Calculated properties

Formula  Symmetry  Case  Method  Remark  Result
Ru(10-15) with adsorbed OBO  -  -  rev-vdW-DF2  -  minimum bond length from adsorbed-species oxygen to surface ruthenium 2.06 Å; minimum bond length from adsorbed-species boron to surface ruthenium 2.42 Å; longest intra-adsorbate O-B bond length 1.39 Å
cubic CoSi  P213  Co interstitial (Co(i))  RPBE + transition-state theory with r²SCAN vibrations  the same calculation in r2SCAN missed its lab check on diffusion in compounds  base-10 logarithm of the defect diffusivity in cm²/s at 300 °C -12.3
zinc-blende InP  F-43m  Na on In's site, charge -2, no free-carrier scattering, 1e20 defects/cm³  HSE06 (partly with r²SCAN force constants) + T-matrix and Boltzmann transport  the same calculation in r2SCAN missed its lab check on dopants that give free carriers; the defect's scattering is probably a little low  loss of lattice thermal conductivity (LTC) at 300 K 70 %; extra thermal resistivity at T = 300 K 33 m K/kW
WSi2  I4/mmm  Au on W's site, rich limits set by the pure elements or spontaneous vacancies, ignoring other compounds  RPBE on r²SCAN geometries  not checked against measurements; may not be converged with the cell's size  defect formation energy of dissolved Au, W-rich chemical potentials, bulk Au reference 3.69 eV; defect formation energy of dissolved Au, Si-rich chemical potentials, bulk Au reference 2.78 eV
3C polytype of SiC (F-43m) in which aluminum substitutes for 1.56% of the carbon atoms (7.6×10²⁰ dopants per cm³)  -  periodic array of neutral dopants, at the undoped r2SCAN lattice, no spin-orbit coupling  TASK on r²SCAN geometries  not checked against measurements  calculated mean energy of the lowest minority-spin impurity band in the gap (above the valence band edge) 1.24 eV; calculated bottom of the lowest minority-spin impurity band in the gap (above the valence band edge) 1.08 eV; calculated top of the lowest minority-spin impurity band in the gap (above the valence band edge) 1.71 eV; occupancy f of the lowest minority-spin impurity band (IB) in the gap 96 %; share on Al of the lowest minority-spin impurity band in the gap 20 %; projected weight on the aluminum dopant's neighbours of the lowest minority-spin impurity band in the band gap 33 %
orthorhombic Cl16Ti7  Pnnm  -  rev-vdW-DF2  open d shells are described poorly without a U; only collinear orders in a small cell were searched  net moment m per formula unit 0.00 Bohr magnetons; highest magnetic moment on any atom 1.33 Bohr magnetons
amorphous phase of InGaZnO4 (3 K/ps quench)  -  O atom (neighbours Zn at 1.94 Å (which has 5 O), Zn at 2.01 Å (4 O), In at 2.13 Å (5 O), Zn at 2.14 Å (4 O); 2.44 Å from the defect) at interstitial H (charge -1; as H on metal; nearest metals Zn at 1.6 Å, Zn at 1.7 Å, Ga at 2.7 Å, In at 2.9 Å and In at 3.3 Å)  LAK on r²SCAN geometries  such values missed their lab check; a learned potential made the glass; usually not the lowest form at this charge; the sign means little, as η is near 1  NQCC C_Q for ¹⁷O -2.88 MHz; quadrupolar asymmetry 0.93
hexagonal CSi  P63mc  recoiling Si atom, 4H polytype, on one of the polytype's inequivalent sites, bonded to 4 C, 192-atom cell at 0 K, kicked along [0.83 -1 0.17 -0.06], 51° from pointing at a bonded neighbour, on a line that passes 0.6 Å from the C atom 3.6 Å ahead, one trajectory after a recoil of 51.4 eV  r²SCAN molecular dynamics  -  t(E_pot,max) 61.8 fs; distance between the recoiling atom and its original site at the time of maximum PE 3.58 Å; minimum C–C distance reached in the cell 1.11 Å; C–Si distance of closest approach in the simulation cell 1.28 Å; minimum Si–Si distance reached in the cell 1.62 Å
a free-standing (110) film of 12 cation layers cut from rock salt (Fm-3m) MgO  -  bare  one-shot HSE06 on r²SCAN+rVV10 orbitals and geometries  this method missed its lab check; the k-mesh can miss a band edge  ionisation potential from the bulk valence band maximum averaged over the two faces 6.62 eV
OH- and H-passivated Si(100)-2×1 with one of each per dimer, lined up on opposite sides of the dimer row  -  reaction O-H* + InMe3 → O-InMe2* + CH4 (first ligand exchange), 1.18 nm² cell  r²SCAN+rVV10  -  TS bond length of the new H-C bond 1.54 Å; TS bond length of the new In-O bond 2.31 Å; TS bond length of the scissile O-H bond 1.11 Å; TS bond length of the scissile In-C bond 2.46 Å; lower limit on νi of the TS imaginary mode 670 1/cm
isolated In⁰–Xe⁰ atom pair  -  lowest electronic state found, relative to the separate atoms  scalar-relativistic r²SCAN  not checked against measurements  pair potential V(r) at r = 2.4 Å 2.193 eV; pair potential V(r) at r = 2.6 Å 1.087 eV; pair potential V(r) at r = 2.8 Å 0.507 eV; pair potential V(r) at r = 3 Å 0.209 eV; pair potential V(r) at r = 3.25 Å 0.039 eV; pair potential V(r) at r = 3.5 Å -0.023 eV
Ga/Cl co-substituted rutile TiO2 (1 Ti-site Ga and 1 O-site Cl per 8 f.u.)  -  lowest arrangement found, stress-free, space group Cm, the ideal rutile cell's axes a ≤ b, single domain at 0 K and fixed strain  DFT-LDA  the same calculation in r2SCAN+rVV10 missed its lab check; a very soft mode makes the permittivity uncertain along one axis; the cell is polar, so this may be a frozen ferroelectric's response; undoped rutile TiO2 comes out much too soft  average static dielectric constant 106; static dielectric constant ε0 in the a direction 109; static dielectric constant along b 109; static dielectric constant along c 99.5